## Si vacancy decorated with 4 H atoms near the interface of SiO<sub>2</sub> on Si-strained Si<sub>0.75</sub>Ge<sub>0.25</sub>(110), distance from interface 1 into the Si<sub>0.75</sub>Ge<sub>0.25</sub>: 2.9 Å
DFT-r2SCAN results
remark: one site in one model; not checked against measurements
binding energy (positive if bound) relative to 4 free H atoms (Fermi level at the CBM of Si0.75Ge0.25): 10.76 eV